| crystal | symmetry | case | functional | remark | result | measured |
|---|---|---|---|---|---|---|
| AlBa | R-3m | Tl substitutional on Al (TlAl), 1 in 14 | PBEsol0 | doubtful | calculated widest gap near the Fermi level 0.926 eV; calculated gap between filled and empty levels 0.926 eV | - |
| Mg₂RaS₃ | Immm | - | HSE06 | - | calculated widest gap near the Fermi level 3.061 eV; calculated gap between filled and empty levels 3.061 eV | - |
| Hg₄Cd₃MgTe₈ | Pmm2 | neutral F interstitial defect (Fᵢ), 32-atom cell | HSE06 | - | calculated widest gap near the Fermi level 0.691 eV; calculated gap between filled and empty levels 0.000 eV | - |
| Cd4Zn4Se7Te | Pmm2 | - | HSE06 | - | calculated widest gap near the Fermi level 1.596 eV; calculated gap between filled and empty levels 1.596 eV | - |
| K2NaCrH6 | Fm-3m | neutral H vacancy, 30-atom cell | HSE06 | - | calculated widest gap near the Fermi level 1.848 eV; calculated gap between filled and empty levels 1.848 eV; net spin moment of the cell 10 μB; largest spin moment on one atom 3.476 μB | - |
| MoV₂TiO₁₀ | P4 | - | HSE06 | - | calculated widest gap near the Fermi level 2.600 eV; calculated gap between filled and empty levels 2.600 eV | - |
| Al₂GaPSb₂ | Cm | neutral antisite Sb on the P sublattice (SbP), 30-atom cell | HSE06 | doubtful: the k-points may have missed a band edge, or a crossing of bands | calculated widest gap near the Fermi level 1.460 eV; calculated gap between filled and empty levels 1.460 eV | - |
| Cd3Zn2S5 | R3m | - | HSE06 | - | calculated widest gap near the Fermi level 2.414 eV; calculated gap between filled and empty levels 2.414 eV | - |
| ZnMg₃O₄ | C2/m | neutral Zn self-interstitial (Znᵢ), 32-atom cell | HISS | - | calculated widest gap near the Fermi level 3.542 eV; calculated gap between filled and empty levels 1.848 eV | - |
| SeS | P1 | - | evGW@r2SCAN | - | calculated widest gap near the Fermi level 2.187 eV; calculated gap between filled and empty levels 2.187 eV | - |
| M-type TaGdO₄ | - | Re substitutional on Ta (ReTa), 25% Re | r²SCAN | - | calculated widest gap near the Fermi level 1.942 eV; calculated gap between filled and empty levels 1.167 eV | - |
| HfLa₂O₅ | C2/c | - | CAM-B3LYP | - | calculated widest gap near the Fermi level 7.980 eV; calculated gap between filled and empty levels 7.980 eV | - |
| Mg2VI6 | P-1 | Cl substituting for I (next to 3 Mg), 1 in 24 | DSH | - | calculated widest gap near the Fermi level 4.972 eV; calculated gap between filled and empty levels 4.972 eV; net spin moment of the cell 12 μB; largest spin moment on one atom 2.731 μB | - |
| Ge₃Si₅ | P-4m2 | neutral antisite Si on the Ge sublattice (SiGe) (site 1 of 2), 32-atom cell | HSE06 | - | calculated widest gap near the Fermi level 1.089 eV; calculated gap between filled and empty levels 1.089 eV | - |
| Sn₃ZrS₅Se₃ | P3m1 | Te substitutional on S (TeS) (site 3 of 5), 1 in 15 | HSE06+D3(BJ) | - | calculated widest gap near the Fermi level 1.211 eV; calculated gap between filled and empty levels 1.211 eV | - |
| ZnKB₃O₆ | P-1 | Bi substitutional on Zn (BiZn), 1 in 4 | GW (G₀W₀@r2SCAN) | doubtful | calculated widest gap near the Fermi level 3.496 eV | - |
| Ag₂CsBr₃ | Cmcm | Cl substitutional on Br (ClBr) (4-fold site), 1 in 12 | PBEsol | - | calculated widest gap near the Fermi level 2.120 eV; calculated gap between filled and empty levels 2.120 eV | - |
| ZnNiGeO₄ | Cmcm | - | OFR2 | not the ground state | calculated widest gap near the Fermi level 1.140 eV; calculated gap between filled and empty levels 1.140 eV | - |
| ICl | Cm | Br substitutional on Cl (BrCl) (2-fold site), 1 in 16 | rVV10 | doubtful: it relaxed to a cell whose proportions differ from the given one's by over 8% | calculated widest gap near the Fermi level 1.539 eV; calculated gap between filled and empty levels 1.539 eV | - |
| trigonal GeSb₄Te₇ | - | - | HSE06 | - | calculated widest gap near the Fermi level 0.470 eV; calculated gap between filled and empty levels 0.470 eV | GeSb4Te7 (amorphous): optical gap 0.5 eV (film, optical transmission) |
| BiTeO₃I | P2₁/c | - | r2SCAN+D3(BJ) | - | calculated widest gap near the Fermi level 2.734 eV; calculated gap between filled and empty levels 2.734 eV | - |
| GaAgSe₂ | P-4m2 | Al substitutional on Ga (AlGa), 1 in 8 | M08-SO | - | calculated widest gap near the Fermi level 2.740 eV; calculated gap between filled and empty levels 2.740 eV | undoped GaAgSe2 (chalcopyrite, I-42d): band gap 1.85 eV |
| ZnCd₅S₃Se₃ | R3 | As substitutional on Se (AsSe) (site 3 of 3), 1 in 12 | LDA | - | calculated widest gap near the Fermi level 0.261 eV; calculated gap between filled and empty levels 0.000 eV | - |
| AgCuCdSiTe4 | I-4 | Pb substituting for Cu, 20% Pb | HSE06 | doubtful: the k-mesh, or the interpolation on it, may be too coarse | calculated widest gap near the Fermi level 1.051 eV | - |
| RbPS₃ | Immm | Sn substitutional on P (SnP), 1 in 8 | HSE06 | - | calculated widest gap near the Fermi level 2.338 eV; largest spin moment on one atom 0.199 μB | - |
| SrB₂MnO₆ | R-3 | Se substitutional on O (SeO), 1 in 24 | HSE06 | - | calculated widest gap near the Fermi level 2.293 eV; calculated gap between filled and empty levels 2.293 eV; net spin moment of the cell 12 μB; largest spin moment on one atom 2.897 μB | - |
| SnGe₂Si₃N₈ | Pm | - | r²SCAN | - | calculated widest gap near the Fermi level 3.004 eV; calculated gap between filled and empty levels 3.004 eV | - |
| KIO3 | R3 | S substituting for O (site 2 of 4), 1 in 24 | HISS | doubtful: the cell isn't fully relaxed | calculated widest gap near the Fermi level 4.531 eV; calculated gap between filled and empty levels 4.531 eV | undoped KIO3 (P1): optical gap 4.02 eV (single crystal, 298 K, optical absorption edge) |
| GeSe₂ | Fdd2 | Sc substitutional on Ge (ScGe) (site 1 of 2), 1 in 12 | PBEsol | - | calculated widest gap near the Fermi level 0.658 eV; calculated gap between filled and empty levels 0.000 eV | undoped GeSe2 (amorphous): optical gap 2.2 eV (optical absorption) |
| GaAl5P2As4 | P3m1 | neutral Al vacancy (site 2 of 5), 48-atom cell | WC | doubtful: the moment doesn't fit the electron count, so bands are partly filled on this k-mesh | calculated widest gap near the Fermi level 0.689 eV; calculated gap between filled and empty levels 0.000 eV | - |
| WOCl₄ | I4 | - | LDA+U | - | calculated widest gap near the Fermi level 1.716 eV; calculated gap between filled and empty levels 1.716 eV | - |
| ilmenite-type NbLiO₃ | R-3 | Se substitutional on O (SeO), 1 in 24 | DD-r2SCANH | - | calculated widest gap near the Fermi level 4.497 eV; calculated gap between filled and empty levels 4.497 eV | undoped NbLiO3 (phase not stated): band gap 4.19 eV (6 K, indirect, optical absorption) |